Calculated properties

pyrochlore Bi2Ir2O7(110) surface, terminated by BiIrO3 over 2 O by DFT (r2SCAN) -> WF 4.5 eV
ordered Ga0.875Al0.125P in F-43m, P_Al center, in the growth that favours it most by r2SCAN with HSE06 band edges -> formation energy with the Fermi level at midgap 1.81 eV
zinc-blende AlAs in F-43m, O on As's site next to a vacancy of As by hybrid DFT (HSE06) (remark: the host may rearrange around O_As–v_As(-1); O_As–v_As can rearrange into a lower defect) -> complex binding energy for O_As⁰ + V_As⁻ -> (O_As-V_As)⁻ (energy cost of separating the pair) 1.20 eV
As1 In3 P2 in Cc, Se_P center, site 4a at 0.38 0.42 0.13, in the growth that favours it most by r2SCAN+rVV10 with HSE06 band edges -> defect formation energy ΔH_D,q (q = +1, E_F = E_V) -0.74 eV, defect formation energy ΔH_D,q (q = 0, E_F = E_V) 0.32 eV
Al4 Mg2 O18 Si5(111) surface in Cccm, terminated by half a layer of O over O, from the bulk band edges by DFT (r2SCAN) -> ionisation energy 8.2 eV
Pu3IBr7 in Cm by r2SCAN+rVV10 -> nearest-neighbour Pu–Br distance 2.89 Å, nearest-neighbour Pu–I distance 3.17 Å
Nb6 Sb1 Te1(100) surface in Pm-3, terminated by Nb2Te over Nb and, on the other side, terminated by Nb over Nb2Sb by DFT (r2SCAN) -> mean surface excess energy per unit area 2.09 J m⁻², mean direction-averaged surface stress (tensile positive) 2.0 N/m
B6 Sr1(100) surface in Pm-3m, terminated by half a layer of Sr over B by DFT (r2SCAN) -> WF 3.1 eV; vs lab value: B6 Sr1 (Pm-3m): work function 2.7 eV
Lu0.5Bi0.5VO4 in I4_1/a, random solid solution by hybrid DFT (HSE06) -> calculated band gap 3.5 eV
Ag3(NO3)2(N3) in Cmc21, (110) surface, ending in O over O, N (out of AgNO), AgO (out of AgNO) and AgNO2 by DFT (r2SCAN) -> shift of the outer O atoms toward the vacuum, relative to the slab midplane 0.00 Å
Ba4 O10 Pt1 Ti2 in Cmce, N_O center, site 16g at 0.23 0.11 0.96 by r2SCAN with HSE06 band edges -> PL FWHM (300 K, electron capture, initial charge 0) 0.60 eV
hexagonal Sb2Te in P-3m1, dilute Se solute by r2SCAN+rVV10 (remark: it replaces Te) -> ΔH_sol at saturation 0.12 eV, ΔV -6.1 Å³ per solute atom
As2 La1 Ru2(001) surface in I4/mmm, terminated by As over 2 Ru by DFT (r2SCAN) -> WF 4.8 eV
Janus SnSeS in P3m1, N on Se's site by r2SCAN+rVV10 with HSE06 band edges -> (0/−) level relative to the valence band maximum 0.87 eV, (0/−) level's depth below the conduction band minimum 0.75 eV
La1 O6 Pd1 Sb1(0001) surface in P-31c, terminated by half a layer of La over 3 O by DFT (r2SCAN) -> occupied surface-state level above the bulk VBM 0.43 eV, mean of the two principal surface stresses (tension positive) -1.6 N/m
B3 Ba1 F12(10-10) surface in P6_3/m, terminated by half a layer of F over half a layer of F and B by DFT (r2SCAN) (remark: The work function lies outside the usual range, so it may be wrong) -> WF 10.0 eV
P3 Y4 in R-3m by r2SCAN+rVV10 -> monolayer thickness between outermost atomic centers 9.48 Å, strain ε of the layer when freed from the bulk -0.2 %, center-to-center distance between adjacent layers in the bulk 12.68 Å, closest interlayer contact distance 3.91 Å
ordered Cd0.25Zn0.75Se in Amm2, Se_i center by hybrid DFT (HSE06) -> (+/0) level relative to the valence band maximum 0.16 eV, (+/0) level's depth below the conduction band minimum 1.87 eV
Cu2 O1(111) surface in Pn-3m, terminated by O over 4 Cu by DFT (r2SCAN) -> surface energy γ 0.8 J m⁻²
As1 Bi1 Ir2 Ti2 in Pm, Si_As center, site 1a at 0.99 0 0.51, in the growth that favours it most by r2SCAN with HSE06 band edges -> formation energy with the Fermi level at midgap -0.08 eV
Al0.892Ga0.108P in F-43m, random alloy by hybrid DFT (HSE06) -> conduction band edge near k = (0.85, 0, 0) relative to the VBM 2.42 eV
Ni0.625Mg0.375WO4 in P2/c, random solid solution by r2SCAN+U -> average nearest-neighbor distance d(Ni–O) 2.07 Å, average nearest-neighbor distance d(Mg–O) 2.08 Å
Au1 K2 P1 in Cmcm, Au_i center, in the growth that favours it most by r2SCAN+rVV10 with HSE06 band edges (remark: further charges may be stable) -> formation energy with the Fermi level at midgap 1.49 eV
Sr1 Zn11(101) surface in I4_1/amd, terminated by 2 Zn over 2 Zn and 3 Zn by DFT (r2SCAN) -> WF 4.3 eV
ordered Mg0.5Cd0.5GeAs2 in I-4, Sb_Ge center, site 2d at 0 0.5 0.75 by r2SCAN+rVV10 with HSE06 band edges -> (+/0) level relative to the valence band maximum 1.10 eV, (+/0) level's depth below the conduction band minimum 0.01 eV
AgInSeS in Cc, (11-1) surface, ending in Se over In, from the bulk band edges by hybrid DFT (HSE06) -> ionisation energy 6.1 eV
alpha-Zr5Si4, dilute limit of As doping by DFT (r2SCAN) (remark: it replaces Si) -> ΔH_sol at saturation 0.17 eV, ΔV 0.6 Å³ per solute atom
beta-WO3 in Pbcn by r2SCAN with HSE06 band edges -> p-type pinning energy E_pin(p) − E_VBM 1.87 eV, E_C − E_F at the n-type dopability limit -1.03 eV
Cr6CN2 in P-31m, dilute La solute on Cr's site by DFT (r2SCAN) (remark: with a chemical potential of 0.0 eV for the replaced atom) -> solution energy relative to the elemental solute 2.99 eV
Ge1 Mg2 O4 in Imma, Mg_i center by r2SCAN with HSE06 band edges (remark: further charges may be stable) -> unpaired-spin count for q = +2 0.00, unpaired-spin count for q = +1 1
2H-MoSe2 in P6_3/mmc, V_Se center by DD-RSH-CAM -> (0/−) level relative to the valence band maximum 0.76 eV, (0/−) level's depth below the conduction band minimum 0.62 eV
Br9 Cr2 Cs3(10-11) surface in P6_3/mmc, terminated by Br over Cs, from the bulk band edges by r2SCAN+U+rVV10 -> CBM depth below vacuum 4.1 eV